HfIrCuAl (F-43m), (110) surface, 4.4 Å film | HSE06 | work function 4.00 eV